Computed values

Q: What does PBEsol+D3(BJ) give for the (001) surface of CsAgBr2 in P4/nmm (10.1 Å film)?
A: The electron affinity (EA) is 3.2 eV.

Q: What does HISS give for the (010) surface of MgLa2IrO6 in P21/c (11.2 Å film) (remark: doubtful: this k-mesh is coarse for a metal)?
A: The electron affinity (EA) is 3.6 eV.

Q: What does DFT (LDA) give for a monoclinic Rb2HOBr(0 1 0) slab in No. 11 (6.6 Å thick film)?
A: The electron affinity (EA) is 1.9 eV.

Task: estimate the r2SCAN+D3(BJ) result for a freestanding sheet of rhombohedral BiScTe3 in No. 160 (1 ML) (remark: doubtful).
Answer: electron affinity (EA) 4.7 eV

Q: What does DFT-r2SCAN give for a slab model of the (10-10) surface of Rb2NaRhBr6 (ca. 13 Å thick, in the ordered crystal's own setting)?
A: The electron affinity (EA) is 3.7 eV.

Q: What does DFT-HSE06 give for the (100) surface of Mg3Hf2TiN6 in C2/m (13.2 Å film)?
A: The electron affinity (EA) is 2.4 eV.

Q: What does DFT-HSE06 give for a monoclinic Na5H4F(1 0 0) slab in No. 12 (9.7 Å thick film)?
A: The electron affinity (EA) is 1.8 eV.

Q: What does DFT-r2SCAN give for a sheet of RhSbSe4 in C2/m (4 layers)?
A: The electron affinity (EA) is 4.9 eV.

Q: What does mBEEF give for a tetragonal strontium trisulfide(1 0 0) slab in No. 113 (10.0 Å thick film)?
A: The electron affinity (EA) is 3.8 eV.

Q: What does DFT-PBEsol give for a rhombohedral BeZn4S5(11-20) slab in No. 160 (3.7 Å thick film)?
A: The electron affinity (EA) is 3.1 eV.

Q: What does r2SCAN+SOC give for an orthorhombic SrAuP(1 0 0) slab in No. 71 (8.6 Å thick film)?
A: The electron affinity (EA) is 3.2 eV.

Q: What does PBEsol+D3(BJ) give for the (11-20) surface of Mg2HgZnS4 in P3m1 (6.0 Å film)?
A: The electron affinity (EA) is 3.5 eV.

Task: estimate the r2SCAN+D3(BJ) result for a freestanding sheet of monoclinic ZrSn4S10 in No. 12 (2-layer).
Answer: electron affinity (EA) 5.7 eV

Task: estimate the DFT-PBEsol result for a monoclinic Ba3NF3(0 1 0) slab in No. 11 (4.0 Å thick film).
Answer: electron affinity (EA) 1.2 eV

Task: estimate the HISS result for a sheet of InGeS3.
Answer: electron affinity (EA) 4.1 eV

Task: estimate the DFT-r2SCAN result for the (010) surface of LaBiO3 in P21/c (6.3 Å film).
Answer: electron affinity (EA) 2.1 eV

Task: estimate the DFT-PBEsol result for a tetragonal Cd3Zn2SeTe4(1 0 0) slab in No. 119 (6.6 Å thick film).
Answer: electron affinity (EA) 4.0 eV

Task: estimate the r2SCAN+rVV10 result for a freestanding sheet of triclinic BaV2F12 in No. 1 (2-layer).
Answer: electron affinity (EA) 6.9 eV

Task: estimate the HISS result for a neutral vacancy on the sulfur sublattice (site 2 of 4) in a sheet of Hf3PtS8 (supercell size: 36 atoms).
Answer: electron affinity (EA) 4.7 eV

Q: What does DFT-PBEsol give for a hexagonal K6AsBi(11-20) slab in No. 187 (5.9 Å thick film)?
A: The electron affinity (EA) is 2.0 eV.

Q: What does DFT-PBEsol give for the (100) surface of Fr2NbSeBr5 in I4mm (15.1 Å film)?
A: The electron affinity (EA) is 4.7 eV.

Q: What does r2SCAN+D3(BJ) give for a monoclinic K2MgGeS4(1 0 0) slab in No. 5 (7.1 Å thick film)?
A: The electron affinity (EA) is 1.6 eV.

Task: estimate the r2SCAN+SOC result for a tetragonal HfZrN2O(1 0 0) slab in No. 107 (4.0 Å thick film).
Answer: electron affinity (EA) 1.7 eV

Task: estimate the rev-vdW-DF2 result for a freestanding sheet of rhombohedral Po3Bi2 in No. 166 (2-layer).
Answer: electron affinity (EA) 4.8 eV